Computed values

Within transition-state theory on HSE06-D3(BJ)//r2SCAN+rVV10, the reaction Si-H* + HfI4 → Si-HfI3* + HI (ligand exchange on a hydrogen-ended surface) on 2×1-reconstructed Si(100) with each dimer atom terminated by one H (lateral cell area of 1.18 nm²) (remark: not checked against measurements) is found to have a log10 of the rate of crossing the barrier in s⁻¹ (from the gas at 1 Torr, per free site, 100 °C) of -8.4, a log10 of the rate of crossing the barrier in s⁻¹ (from the gas at 1 Torr, per free site, 200 °C) of -6.5, a log10 of the rate of crossing the barrier in s⁻¹ (from the gas at 1 Torr, per free site, 300 °C) of -5.2, a log10 of the rate of crossing the barrier in s⁻¹ (from the gas at 1 Torr, per free site, 400 °C) of -4.3, a log10 of the rate constant of crossing the barrier in s⁻¹ (from the adsorbed state, 100 °C) of -6.0 and a log10 of the rate constant of crossing the barrier in s⁻¹ (from the adsorbed state, 200 °C) of -1.9.

Within transition-state theory on RPBE//r2SCAN+rVV10, the etch step (*O)3Si(OH) + FNO(g) → (*O)3SiF + OH(NO)(g) (FNO replacing OH) on OH-terminated α-cristobalite SiO$_{2}$(101) (4.9 single silanols/nm²) (A = 1.63 nm² per surface cell) (remark: r2SCAN+rVV10 missed its lab check on barriers; a lower path may exist) is found to have a log10 of the rate of crossing the barrier in s⁻¹ (from the gas at 1 Torr, per free site, 25 °C) of -11.8, a log10 of the rate of crossing the barrier in s⁻¹ (from the gas at 1 Torr, per free site, 250 °C) of -6.4, a log10 of the rate of crossing the barrier in s⁻¹ (from the gas at 1 Torr, per free site, 600 °C) of -3.4 and a log10 of the rate constant of crossing the barrier in s⁻¹ (from the adsorbed state, 25 °C) of -1.7.